First-principles data

1. Cu2CdSnSSe3 (Cm), Cl substituting for Se (site 2 of 2), 1 in 12: HSE06 (remark: doubtful) computed maximum bandgap in the neighbourhood of the Fermi energy 0.434 eV
2. cubic WO3, Cu at the W position (CuW), 1-in-8 replacement: MS-B86bl (remark: doubtful: it includes the strain energy of another functional's geometry) substitution energy E_sub 11.32 eV
3. ordered Ge0.125Si0.875 (C2/m, monoclinic), Sb at the Ge position (SbGe), 1-in-6 replacement: PBEsol (remark: doubtful: the cell isn't fully relaxed) computed maximum bandgap in the neighbourhood of the Fermi energy 0.212 eV, computed E_gap (HOMO-LUMO) 0.000 eV
4. YRh4Ga2Al (R-3m, rhombohedral): MACE-MPA-0 (machine-learned potential) bulk modulus B 158 GPa